Simulation summary

Formula; System; Functional; Remark; Result
bare molybdenum(110); "reaction RuCpEt(CO)2 → C9H9O2Ru* + H* (by C-H scission; RuCpEt(CO)2 = dicarbonyl(cyclopentadienyl)(ethyl)ruthenium), 1.12 nm² cell"; rev-vdW-DF2//r2SCAN+rVV10; r2SCAN+rVV10 missed its lab check on barriers; "activation energy E_a referenced to the adsorbed state 0.18 eV; transition-state energy relative to the separated reactants -3.68 eV"
surface V_Al on RhAl(210) (CsCl prototype, Al termination); ideal cut, lowest-energy termination; r2SCAN; not checked against measurements; "Vineyard frequency prefactor, hop along [001] 15 THz; modulus of the imaginary normal-mode frequency at the saddle-point configuration, jump along [001] 3.8 THz"